First-principles data

According to LDA on rescaled PBEsol geometries, the step along [011] on the (100) surface of copper (Fm-3m) (unreconstructed, one layer high) (remark: the same calculation in r2SCAN+rVV10 missed its lab check) has an isolated-step energy per unit length (extrapolated from terrace widths of 3.8 to 13.9 Å) of 68.0 meV/Å.
According to RPBE on rescaled PBEsol geometries, the step along [011] on the (100) surface of rhodium (Fm-3m) (unreconstructed, one layer high) (remark: the same calculation in r2SCAN+rVV10 missed its lab check) has an isolated-step energy per unit length (extrapolated from terrace widths of 4.0 to 14.7 Å) of 58.7 meV/Å.